Simulation summary

crystal; space group; case; functional; remark; result; experimental value
Li3NbSeTe3; R3m; -; GGA-PBEsol; -; calculated minimum direct energy gap 0.326 eV; -
wurtzite AlP; P63mc; at 1 GPa; HSE; -; calculated minimum direct energy gap 3.345 eV; AlP (zincblende, F-43m) at ambient pressure: smallest direct gap 3.63 eV (at zone centre, extrapolated to 0 K)
SrCa4O5; No. 12; under biaxial strain of -1.6% in the (001) plane; r²SCAN; -; calculated minimum direct energy gap 4.292 eV; -
zinc germanium nitride; No. 122; under biaxial strain of +0.5% in the (001) plane; GGA-PBEsol; -; calculated minimum direct energy gap 1.569 eV; unstrained ZnGeN2 (Pna21): band gap 3.4 eV (photoluminescence)
SbAsN6; R3; +0.5% uniaxial strain along [11-20]; EV93; -; calculated minimum direct energy gap 1.199 eV; -
barium metatantalate; No. 162; -; N12-SX; -; calculated minimum direct energy gap 6.260 eV; BaTa2O6 (tetragonal, P4/mbm): band gap 3.8 eV
HgBe5S3Se3; No. 156; -; r2SCAN+D3(BJ); -; calculated minimum direct energy gap 1.636 eV; -
Cd2HgZnS4; No. 115; -; GLLB-SC; -; calculated minimum direct energy gap 1.777 eV; -
Cd5ZnSSe5; No. 146; under biaxial strain of -0.5% in the (0001) plane; HSE; -; "calculated minimum direct energy gap 1.755 eV; energy difference ΔE with respect to the unstrained lattice 0.400 meV atom⁻¹; direction-averaged in-plane stress σip (positive for tension) -0.473 GPa"; -
Ba2CaTe3; No. 164; -; mBJ; -; calculated minimum direct energy gap 2.704 eV; -
HgPbSe2; No. 115; under biaxial strain of +1% in the (110) plane; HSE; -; "calculated minimum direct energy gap 1.302 eV; energy difference ΔE with respect to the unstrained lattice 0.475 meV atom⁻¹; direction-averaged in-plane stress σip (positive for tension) 0.222 GPa"; -
Sb4Te4I3Cl; No. 8; -; evGW0@r2SCAN; -; calculated minimum direct energy gap 1.164 eV; -
RbScGeCl6; No. 149; under biaxial strain of -0.75% in the (10-10) plane; r²SCAN; -; calculated minimum direct energy gap 3.468 eV; -
BaZn2O3; No. 71; fixed SrZn2O3 cell; DSH; -; calculated minimum direct energy gap 4.779 eV; -
Pb3Sn2S2Se3; No. 160; -; r2SCAN+rVV10; doubtful: the gap is so narrow that the bands may be crossed or inverted; calculated minimum direct energy gap 0.101 eV; -
silicon; No. 11; -; HSE; -; calculated minimum direct energy gap 0.809 eV; Si (phase not stated): smallest direct gap 3.4 eV (4 K)
CsCaCO3F; No. 187; -; evGW0@r2SCAN; -; calculated minimum direct energy gap 7.202 eV; -
magnesium selenide; No. 216; fixed MgPo cell; DD-RSH-CAM; -; calculated minimum direct energy gap 2.894 eV; unstrained MgSe (zincblende, F-43m): band gap 4.0 eV
Pt4S3Se5; No. 156; (0001) plane strained biaxially by +3%, remaining dimensions unchanged; HSE12s; -; calculated minimum direct energy gap 0.923 eV; -
Cd3HgS2Te2; No. 160; -; HSE; -; calculated minimum direct energy gap 0.512 eV; -
InAlTe2; Cm; -; HISS; -; calculated minimum direct energy gap 0.892 eV; -
BeHg4Se5; No. 82; -; MS2; doubtful: the gap is so narrow that the bands may be crossed or inverted; calculated minimum direct energy gap 0.021 eV; -
stannite-type CZTSe; -; -; HSE; -; calculated minimum direct energy gap 0.606 eV; Cu2ZnSnSe4 (kesterite, I-4): band gap 1.0 eV (approximate value)
CsK2Ag3Sb2; R-3m; on the lattice of RbK2Ag3Sb2; DD-RSH-CAM; -; calculated minimum direct energy gap 1.894 eV; -
zinc oxide; No. 186; -; N12-SX; -; calculated minimum direct energy gap 2.546 eV; ZnO (wurtzite, P63mc): band gap 3.4 eV (300 K)
Cu2ZnCdV2O8; No. 12; -; DD-RSH-CAM; -; calculated minimum direct energy gap 3.655 eV; -
Sb2Se2Te; R-3m; +4.5% shear strain between [11-20] and [0001]; LDA; -; calculated minimum direct energy gap 0.405 eV; -
InGaAl2P2Sb2; No. 3; under biaxial strain of -1.2% in the (001) plane; TASK; -; calculated minimum direct energy gap 1.256 eV; -
GaBP2; No. 115; uniaxially strained by -1% along [001]; MN12-SX; -; calculated minimum direct energy gap 1.441 eV; -
SrSnF6; No. 149; under +5.4% shear between [11-20] and [1-100]; r2SCANh; -; calculated minimum direct energy gap 7.698 eV; -
BaSrBiVO6; R3; on the lattice of BaSrBiSbO6; TASK; -; calculated minimum direct energy gap 2.596 eV; -
RbTlS; No. 160; -; HSE12s+SOC; -; calculated minimum direct energy gap 2.105 eV; -